Simulation summary

According to r2SCAN meta-GGA, PdAu3 (I4/mmm) has a density of states at the Fermi energy including spin-orbit interaction of 0.31 per eV per atom.
According to r2SCAN meta-GGA, Ba₂ScGeO₆ (#225) has a Ge–O nearest-neighbor distance of 1.92 Å, a Sc–O nearest-neighbor distance of 2.12 Å and a Ba–O nearest-neighbor distance of 2.86 Å.
According to r²SCAN shifted to the HSE06 gap, Na₂Li₃AuO₄ (#12) has an E_onset (direct absorption, α = 1/μm) of 4.14 eV, a theoretical absorption onset relative to the band gap of 0.37 eV, an E_onset (direct absorption, α = 10/μm) of 4.70 eV, a direct contribution to the absorption coefficient at 589 nm of 0.00 per μm and a limiting efficiency of a 0.5-micrometre-thick solar cell based on the direct absorption spectrum of 0.0 %.
At the r2SCAN meta-GGA level, MgMnRu2C (P4/mmm) shows a 3d-projected local density of states at the Fermi level per eV per manganese atom of 0.44, a 4d-projected local density of states at the Fermi level per eV per ruthenium atom of 1.08 and a 2p-projected local density of states at the Fermi level per eV per carbon atom of 0.10.
At the r2SCAN meta-GGA level, Ba₅GaAl₅ (#187) shows a mean Ba Bader volume of 31.8 Å3, a mean Ga Bader volume of 55.2 Å3 and a mean Al Bader volume of 28.2 Å3.
At the r2SCAN meta-GGA level, YZn2Ga (P63/mmc) shows an yttrium electric field gradient (Vzz) of 1.41 ×10²¹ V/m², a (Vxx − Vyy)/Vzz at the Y site of 0.00, a zinc electric field gradient (Vzz) of 0.69 ×10²¹ V/m², a (Vxx − Vyy)/Vzz at the Zn site of 0.00, an absolute value of the nuclear quadrupole coupling constant of zinc of 2.04 MHz and a maximum zinc nuclear quadrupole resonance (NQR) frequency of 0.611 MHz.
At the r2SCAN meta-GGA level, CuAu₃F₉ (#20) shows an average electron effective mass of 1.30 m_e.
According to r2SCAN meta-GGA, Sc₂MnGe₂ (#127) has a volume of 18 Å³ per atom.
According to r2SCAN meta-GGA, Ag₁₀Si₄O₁₃ (#2) has an energy separation between the two highest valence bands of 0.01 eV.
According to r2SCAN meta-GGA, the 193Ir Mössbauer spectrum of RhIrSe₆ (#2) has an isomer shift (IS) at the Ir site relative to Ir metal of -0.75 mm/s.
At the r2SCAN meta-GGA level, Na₃MoN₃ (#9) shows an average Na Bader charge of 0.85 e, an average Mo Bader charge of 2.12 e and an average N Bader charge of -1.56 e.
According to r2SCAN meta-GGA, Na₃Ta₂NbN₆ (#12) has a volume of 12 Å³ per atom.
According to r2SCAN meta-GGA, BaPd2Au10 (Fmmm) has an imaginary part of the interband dielectric function at 0.5 eV of 53, an imaginary part of the interband dielectric function at 0.75 eV of 37, an imaginary part of the interband dielectric function at 1 eV of 40, an imaginary part of the interband dielectric function at 1.25 eV of 27, an imaginary part of the interband dielectric function at 1.5 eV of 18 and an imaginary part of the interband dielectric function at 2 eV of 14.
According to r²SCAN+rVV10, BaCu₂SnSe₄ (barium copper tin selenide) (#40) has a shear modulus of elasticity of 22.7 GPa, a Young's modulus of 58.1 GPa, a lateral contraction ratio ν of 0.28, a volumetric mass density of 5.56 g/cc, a K of 43.0 GPa and an elastic anisotropy (universal index) of 0.15. In the lab, BaCu2SnSe4 (Ama2) shows a density of 5.555 g/cm³ (orthorhombic, calculated from X-ray cell).
According to r2SCAN meta-GGA, AgCu₅F₁₂ (#2) has a hole effective mass mh* at 9° to the [101] axis of 5.5 m_e, an effective mass of holes at 10° to the ac-plane normal of 10 m_e and an effective mass of holes at 33° to the bc-plane normal of 15 m_e.
According to r2SCAN meta-GGA, K₃Li₂AuF₉ (#12) has a total magnetic moment per atom of 0.0 μB/atom.